Within DFT (PBEsol), tetragonal ZnSrGeS₄ in I4̄ is found to have a maximum longitudinal piezoelectric stress coefficient e of 0.20 C/m2, a highest effective piezoelectric coefficient d33 along any direction of 4.3 pC/N, a maximum piezoelectric voltage constant g33 over all directions of 47.6 mV m/N, a max. piezoelectric d_shear over all cuts of 11.4 pC/N, a hydrostatic piezoelectric charge coefficient of 0.0 pC/N and a highest electromechanical coupling k² of a plate in the thickness-longitudinal mode of 0.7 %.
Within r2SCAN meta-GGA, NaCl in F-43m is found to have a maximum longitudinal piezoelectric stress coefficient e of 0.33 C/m2, a highest effective piezoelectric coefficient d33 along any direction of 29.8 pC/N, a maximum piezoelectric voltage constant g33 over all directions of 654.0 mV m/N, a max. piezoelectric d_shear over all cuts of 51.6 pC/N, a hydrostatic piezoelectric charge coefficient of 0.0 pC/N and a highest electromechanical coupling k² of a plate in the thickness-longitudinal mode of 11.6 %.
rhombohedral ZrGa₂MgN₄ in R3m was studied in DFT (PBEsol), where its maximum longitudinal piezoelectric stress coefficient e equals 1.99 C/m2, its highest effective piezoelectric coefficient d33 along any direction equals 10.2 pC/N, its maximum piezoelectric voltage constant g33 over all directions equals 43.5 mV m/N, its max. piezoelectric d_shear over all cuts equals 20.5 pC/N, its hydrostatic piezoelectric charge coefficient equals 0.1 pC/N and its highest electromechanical coupling k² of a plate in the thickness-longitudinal mode equals 4.9 %.
tetragonal ZnSrGeO₄ in I4̄ was studied in DFT (PBEsol), where its maximum longitudinal piezoelectric stress coefficient e equals 0.59 C/m2, its highest effective piezoelectric coefficient d33 along any direction equals 8.9 pC/N, its maximum piezoelectric voltage constant g33 over all directions equals 91.5 mV m/N, its max. piezoelectric d_shear over all cuts equals 22.0 pC/N, its hydrostatic piezoelectric charge coefficient equals 0.0 pC/N and its highest electromechanical coupling k² of a plate in the thickness-longitudinal mode equals 3.5 %.